Compound, Symmetry, Theory, Shear modulus G [GPa], Young's modulus E [GPa]
CuAu3, Pm-3m, DFT (r2SCAN), 29, 81
Sc2Co5B4, Fmmm, DFT (r2SCAN), 121, 306
Mg3Ga2Se6, R3, DFT (r2SCAN), 17, 45
CuZn3InS5, P1, r2SCAN+rVV10, 31, 83
HfRhCu2, I4/mmm, r2SCAN+rVV10, 64, 171
CaNi5, P6/mmm, DFT (r2SCAN), 72, 184
Li5MgPb3, P3m1, DFT (r2SCAN), 12, 32
Mg3Pt4Ga, I4/mmm, DFT (r2SCAN), 75, 194